Calculated properties

Task: estimate the r2SCAN+rVV10 result for the band of the antisymmetric C-H stretch of CH3 bonded to N (the lower in wavenumber of 2 such; 3 modes per cell) at the reacting site after the step N-H* + Hf(NEtMe)4 → N-Hf(NEtMe)3* + HNEtMe on NH2-functionalized (101) face of α-cristobalite SiO2 (4.9 groups/nm²) (slab model with a cell area of 1.6 nm²) (remark: not checked against measurements; one of several forms of this termination; the product may have lower forms).
Answer: infrared intensity per cell for polarization perpendicular to the surface 17 km/mol

Task: estimate the r2SCAN+rVV10 result for the band of the torsion of OH bonded to Si (one mode per cell) at the reacting site after the step O-H* + Hf(NEtMe)4 → O-Hf(NEtMe)3* + HNEtMe on OH/H-terminated Si(100)-(2×1) (one of each per dimer, all OH on the same side of the dimer row) (slab model with a cell area of 1.2 nm²) (remark: not checked against measurements; this method's intensities are noisy on Si and Ge, and weak ones by twofold or more; the product may have lower forms).
Answer: infrared intensity per cell for polarization perpendicular to the surface 0.2 km/mol